Simulation summary

zinc blende Al0.67Sc0.33N with Ge on 6.25% of the cation sites and compensating vacancies on 2.08% of the cation sites, stress-free, one quasi-random Al28Sc16Ge3N48 cell | r²SCAN+rVV10 | volume per cation site: 23.42 Å³
Pca2₁ ZrO2 with 3.12% Ba on cation sites, compensated by vacancies on 1.56% of O sites, (111) layer biaxially strained by 0%, one Zr31BaO63 quasirandom cell, no configurational averaging | r²SCAN+rVV10 | volume per cation site: 34.20 Å³ | mean polar displacement of the anions from their fluorite sites: 0.292 Å | mean in-plane stress (positive if tensile): -0.2 GPa
La/Mo co-doped tetragonal HfO2 (P42/nmc) with 6.25% La and 3.12% Mo on the cation sites, fully relaxed Hf29La2MoO64 supercell, one special quasi-random structure | r²SCAN+rVV10 (remark: the tetragonal cell is distorted, and is tetragonal only on average) | volume per cation site: 33.80 Å³
zinc and hafnium co-doped zinc blende AlN, 25 at.% Zn and 25 at.% Hf on the cation sublattice, fully relaxed Al24Zn12Hf12N48 supercell, one special quasi-random structure | r²SCAN+rVV10 | volume per cation site: 23.67 Å³